Calculated properties

Calculations on tetragonal Pb3Br2F4 (space group I4/mmm, tetragonal) with r²SCAN yield a modulus of rigidity of 19 GPa and an elastic modulus of 49 GPa.
Calculations on trigonal intermetallic Cs2RbPtAu (space group P3m1, trigonal) with HSEsol yield a formation enthalpy of -0.01 eV atom⁻¹.
Calculations on LaMgRh (space group P-62m) with PBE yield a magnetic moment per atom of 0.00 μB per atom.
Calculations on tetragonal double perovskite Sr2CdWO6 (space group I4/m) with r2SCAN+rVV10 yield a formation enthalpy of -2.67 eV atom⁻¹.